Calculated properties

Q: What does GGA-PBEsol give for a S dopant on a Se site (next to 6 Ge) in Sn₂Ge₅Se₂Te₅ [Cm] (1 out of 6)?
A: The substitution energy is 0.03 eV.

Task: estimate the PET-OMAD-S (machine-learned potential) result for a Cd dopant on a Ga site (site 1 of 3) in Ga₃AlP₂Sb₂ [R3m] (1 out of 12).
Answer: substitution energy 0.44 eV